According to transition-state theory on rev-vdW-DF2//r2SCAN+rVV10, the reaction Co(CO)2* + H2 → Co(CO)(H2)* + CO on TiN(111), with a full layer of O in the places of the next N, and H on one O in three, carrying the product of O-H* + CoCp(CO)2 → O-Co(CO)2* + CpH (0.93 nm² cell, gas at 10 Pa) (remark: not checked against measurements; the precursor's own reaction is doubtful) has a log10 k_r (reverse reaction, k_r in s⁻¹) at 250 °C of 11.6, an Arrhenius activation energy for desorption of the gaseous product at 250 °C of 0.19 eV, a log10 k_des (k_des in s⁻¹) for the gaseous product at 250 °C of 12.5 and a log10 of the reactive sticking probability at 250 °C of -11.3.

According to transition-state theory on optB88-vdW//r2SCAN+rVV10, the reaction [C4H9S]* + MoCl5 → Cl* + [C4H9S]MoCl4* at a full inhibitor layer of butanethiol (bound by BuSH → C4H9S* + ½ H2; 5.3 per nm²), less one molecule per cell, on W(110)-(2×1)-O (0.5 ML, threefold hollow sites) (cell footprint 1.70 nm², gas pressure set to 10 Pa) (remark: not checked against measurements; each molecule is taken to wait as the bound ion; from a constrained structure, not a true saddle; the reference layer relaxed to a lower form; the top may be a constrained point on the way into the layer; with estimated vibrations) has a log10 k_r (reverse reaction, k_r in s⁻¹) at 400 °C of 10.9.